Calculated properties

## c-Si, complex formed by zinc at a substitutional site and chromium at an interstitial site, charge -1, spin 5/2, about C3v symmetry, nucleus: Si with 4 Si at 2.36 to 2.41 Å and 1 Cr at 2.77 Å, 2.77 Å from the atom with the most spin, mean of 3 alike
r2SCAN on HSE06 geometries results
atomic spin population (Voronoi partitioning): 0.057 electrons

## aqueous cleavage of the Si-Si bond of SiH(OSiH3)2-SiH3 (a cluster model of silicon's native oxide) by water (helped by NH3), extra explicit waters: 3, etchant: 1 M, mechanism: associative
PBE0-D3(BJ)/SMD//B3LYP-D4 results
remark: this method missed its lab check; in ωB97M-V/SMD it lies below a neighboring minimum, so is no barrier from that side
free energy of the H-transfer transition state TS3 relative to the isolated reactants at 25 °C: 13.9 kJ/mol

## low-quartz SiO2(0001) with 9.7 geminal silanols per square nanometre, in which 9.7 OH per square nanometre have been exchanged for Cl, one impact of a neutral 25 eV Ar atom, normally incident, aimed 1.93 Å from Cl at height 0.7 Å and 0.54 Å from O at depth 1.4 Å, substrate temperature 0 K, depths relative to the highest substrate atom, negative above it
r2SCAN molecular dynamics results
remark: the total energy wasn't well conserved; one trajectory, not a mean
substrate kinetic energy E_k at 1.2 fs: 0.00 eV
substrate kinetic energy E_k at 7.1 fs: 0.00 eV
substrate kinetic energy E_k at 13 fs: 0.00 eV
substrate kinetic energy E_k at 19 fs: 0.07 eV
substrate kinetic energy E_k at 25.1 fs: 0.43 eV
substrate kinetic energy E_k at 31.4 fs: 1.07 eV

## clean GaN(10-10) surface, Hf atom (bonded to 4 Cl, and to 2 N of the surface) of intact adsorbed HfCl4, θ = 1.01 nm⁻²
PBEsol ΔSCF on r2SCAN+rVV10 geometries results
remark: not checked against measurements; less sure, as electrons probably drifted into a level that the hole pulls down; less sure for a transition metal in a compound
Hf 4f7/2 core-level shift with respect to Hf bound to 4 Cl atoms in gaseous HfCl4: -1.99 eV

## the gas-phase ion-pair formation e⁻ + CoCp(NMe3) → CoCp⁻ + NMe3⁺ + e⁻
ωB97M-V//ωB97X-D3(BJ) results
remark: not checked against measurements; a structure keeps a stray imaginary mode
minimum energy thermochemically required for the reaction at 0 K: 8.44 eV

## nitrogen substituting for oxygen near the interface of amorphous SiO2 on amorphous InGaZnO4, 1.1 Å into the a-InGaZnO4 from interface 2
HISS results
remark: one site in one model; a metastable level in HSE06; the same calculation in HSE06 missed its lab check
thermodynamic charge-state transition energy (0/-1) measured from the valence band top of amorphous InGaZnO4: 1.88 eV

## clean Pd(111) surface, Cl atom (in Cl2Si; bonded to Si; one of 2 alike) of reacted SiH2Cl2 (split into Cl2Si (on Pd) and 2 × H (on Pd)), θ = 0.95 nm⁻²
PBEsol ΔSCF on r2SCAN+rVV10 geometries results
remark: not checked against measurements; other products may be lower
ΔBE(Cl 2p3/2) vs. Cl bonded to Si in SiH2Cl2(g) (adsorbate-free surface work function Φ added): -2.45 eV

## amorphous InGaZnO_x (In/Ga/Zn molar ratio 2/3/1), O atom (neighbours Ga at 1.83 Å (which has 4 O), In at 2.11 Å (5 O), In at 2.13 Å (4 O); 2.59 Å from the defect) at an O vacancy holding one H (charge +1; as H on metal; the missing O was bonded to 3 In; nearest metals In at 2.0 Å, In at 2.1 Å, In at 2.4 Å, Ga at 3.1 Å and Zn at 3.3 Å)
r2SCAN ΔSCF results
remark: not checked against measurements; a learned potential made the glass; without the cell's charged background, about 0.2 eV higher per unit of positive charge
oxygen 1s core-level binding energy minus its mean value in the film without defects: 0.00 eV

## oxygen vacancy near the a-La2O3/a-SiO2 interface, 1.2 Å into the amorphous SiO2 from interface 1, total charge 0, reaction: Si-Si + a free H atom → Si• + H-Si, or a bridge of H
r2SCAN results
remark: one path at one site in one model; may include a change elsewhere in the stack; not checked against measurements
E_a,rev: 1.27 eV

## bare Cu(100) surface, ordered monolayer of the carboxylic acid C7H5F9O2 (R-COOH → RCOO* + ½ H2, R = 1H,1H,2H,2H-perfluorohexyl)
optB88-vdW on rev-vdW-DF2 geometries results
remark: this kind of calculation missed its lab check
molecular areal density of lowest energy per molecule (candidates 2.25, 2.63 and 3.16): 2.25 molecules/nm²

## tetragonal (P42/nmc) ZrO2 with Tb on 12.5% of the cation sites and compensating vacancies on 3.12% of the O sites, stress-free, one quasi-random Zr28Tb4O62 cell
HSE06 on r2SCAN+rVV10 geometries results
remark: not checked against measurements; a more distorted form of the stress-free polar phase is lower; 4f levels left out
highest occupied level relative to that of the polar Pca2_1 phase, aligned at the anions: -0.04 eV
anion-aligned conduction band edge, with the polar Pca21 phase's conduction band edge as zero: 0.53 eV

## breaking of the silicon-silicon bond in Si(SiH3)(OH)2-SiH3 (a molecular model of silicon) by the F⁻ ion in water, A-type (associative) path, +1 explicit H2O, 1 M etchant
PBE0-D3(BJ)/SMD//B3LYP-D4 results
remark: this method missed its lab check; with so few waters the separated reactants lie too high, so the etchant seems too reactive
ΔG_RC relative to isolated reactants (T = 25 °C): -17.8 kJ/mol
relative Gibbs energy of TS1 (Si-F formation, 25 °C, separated reactants taken as zero): 10.6 kJ/mol
relative free energy ΔG of the adduct IM1 at 25 °C (separated reactants taken as zero): -5.0 kJ/mol
Gibbs free energy of TS2 (Si–Si bond cleavage) relative to the separated reactants at 25 °C: 0.7 kJ/mol
relative free energy of the bond-cleaved second intermediate bearing a new group on its center (25 °C, sum of isolated reactants set to zero): -11.7 kJ/mol
free energy of the H-transfer transition state TS3 relative to the isolated reactants at 25 °C: -8.2 kJ/mol